First-principles data

Formula & Space group & Functional & Remark & Excess enthalpy over a mechanical mixture of I-4 Mg$_{2}$SnGeP$_{4}$ and I-4 Mg$_{2}$SnGeAs$_{4}$ [meV atom⁻¹] \\
\hline
Mg2SnGeAs2P2 & C2 & LDA & doubtful: it includes the strain energy of another functional's geometry & 3.226 \\